Q: What does r2SCAN+rVV10 give for hexagonal MnBi(10-11)/body-centered cubic W(100)?
A: The interface separation energy is 3.71 J/m², the shortest nearest-neighbor distance across the interface is 2.78 angstrom and the contact potential difference (CPD) is -0.00737 eV.

Task: estimate the r2SCAN+rVV10 result for tetragonal Rb2HgO2(001)/cuprite Cu2O(110).
Answer: interface separation energy 0.992 J/m², shortest nearest-neighbor distance across the interface 1.81 angstrom and potential step due to the interface dipole -4.61 eV

Task: estimate the r2SCAN+rVV10 result for hexagonal Sm(0001)/delafossite PtCoO2(01-12).
Answer: interface separation energy 4.03 J/m², shortest nearest-neighbor distance across the interface 2.16 angstrom and contact potential difference (CPD) -1.65 eV

Task: estimate the r2SCAN+rVV10 result for cubic Sc3InN(100)/hexagonal Ru(0001), fit 3.
Answer: interface separation energy 3.60 J/m², shortest nearest-neighbor distance across the interface 2.36 angstrom and contact potential difference (CPD) -1.81 eV

Task: estimate the r2SCAN+rVV10 result for hexagonal MoP(10-11)/cubic Mg2Sn(111) (remark: this method failed a lab check: work of separation).
Answer: interface separation energy 2.08 J/m²

Q: What does r2SCAN+rVV10 give for rhombohedral SbI3(0001)/hexagonal MoTe2(0001), fit 2?
A: The interface separation energy is 0.230 J/m², the shortest nearest-neighbor distance across the interface is 3.85 angstrom and the potential step due to the interface dipole is -0.0174 eV.

Task: estimate the r2SCAN+rVV10 result for I4/mcm CuAl2(110) on C2/m BiSe2(100) (remark: this method failed a lab check: work of separation).
Answer: interface separation energy 1.42 J/m²

Task: estimate the r2SCAN+rVV10 result for trigonal Sb2Te(0001)/cubic TiN(100).
Answer: interface separation energy 0.644 J/m², shortest nearest-neighbor distance across the interface 3.03 angstrom and contact potential difference (CPD) 1.52 eV

Task: estimate the r2SCAN+rVV10 result for Fm-3m Li2Te(111) on F-43m InP(111)A, fit 3.
Answer: interface separation energy 0.683 J/m², shortest nearest-neighbor distance across the interface 2.47 angstrom and potential step due to the interface dipole -0.704 eV

Task: estimate the r2SCAN+rVV10 result for face-centered cubic Al(111)/hexagonal Tc(0001).
Answer: interface separation energy 4.76 J/m², shortest nearest-neighbor distance across the interface 2.68 angstrom and contact potential difference (CPD) -0.692 eV

Task: estimate the r2SCAN+rVV10 result for P6/mmm YCu5(10-10) on F-43m ZnS(110) (remark: this method failed a lab check: work of separation).
Answer: interface separation energy 1.69 J/m²

Task: estimate the r2SCAN+rVV10 result for B1 ErAs(100)/cubic ZrOS(100) (remark: this method failed a lab check: work of separation).
Answer: interface separation energy 1.57 J/m²

Q: What does r2SCAN+rVV10 give for orthorhombic Sb2S3(100)/rhombohedral CaCN2(01-12)?
A: The interface separation energy is 0.351 J/m², the shortest nearest-neighbor distance across the interface is 2.87 angstrom and the potential step due to the interface dipole is 0.685 eV.

Task: estimate the r2SCAN+rVV10 result for t-ZrO2(100)/zinc-blende BN(110).
Answer: interface separation energy 2.44 J/m², shortest nearest-neighbor distance across the interface 1.53 angstrom and potential step due to the interface dipole -2.71 eV

Q: What does r2SCAN+rVV10 give for trigonal CaMg2As2(10-11)/cubic GaN(110)?
A: The interface separation energy is 1.09 J/m², the shortest nearest-neighbor distance across the interface is 2.03 angstrom and the potential step due to the interface dipole is -0.975 eV.

Q: What does r2SCAN+rVV10 give for orthorhombic ScSi(001)/orthorhombic NiSi(111)?
A: The interface separation energy is 2.70 J/m², the shortest nearest-neighbor distance across the interface is 2.15 angstrom and the contact potential difference (CPD) is -1.13 eV.